- orthorhombic Li$_5$PuSe$_4$ [Immm, #71]: r2SCAN shifted to the HSE06 gap photon energy hν at the 1 per micron onset of direct absorption 3.37 eV, theoretical optical absorption onset relative to E$_g$ 0.53 eV, photon energy hν at the 10 per micron onset of direct absorption 4.04 eV, direct absorption coefficient at 589 nm 0.00 per μm, ideal solar cell efficiency η (thickness L = 0.5 μm, direct absorption) 2.5 %
- tetragonal IrPdSn$_4$ [P4/mmm, #123]: r2SCAN minimum iridium–tin bond distance d$_{min}$ 2.76 Å, minimum palladium–tin bond distance d$_{min}$ 2.79 Å
- monoclinic AgInF$_4$ [P2$_1$/c, #14]: r2SCAN mean Bader basin volume V$_{Bader}$ of Ag 20.1 Å³, mean Bader basin volume V$_{Bader}$ of In 11.2 Å³, mean Bader basin volume V$_{Bader}$ of F 14.1 Å³
- triclinic BiFeVO$_5$ [P-1, #2]: r2SCAN+U average volume per atom 13.8 Å^3/atom